{"formula": "c-boron nitride", "case": "C(B), in the q = +1 charge state", "xc": "r2SCAN", "distance from C to N (the 4 nearest N) [Å]": 1.51, "stretching force constant between C and N (the 4 nearest N) [eV/Å²]": 8.0}